antipolar Pbca Hf0.5Zr0.5O2 (100) slab in vacuum (6 cation layers), indices in the a, b, c = 10.0, 5.2, 5.1 Å setting, Hf/Zr alternating plane by plane, after adsorption of 4 H2O per side per 27 Å² cell | HSE06 on r²SCAN+rVV10 geometries (remark: not checked against measurements) | ΔE vs. bulk m-phase (P21/c) and free H2O at 0 K -122.8 meV per cation | parent-crystal ΔE vs. bulk monoclinic (P21/c) 55.4 meV per cation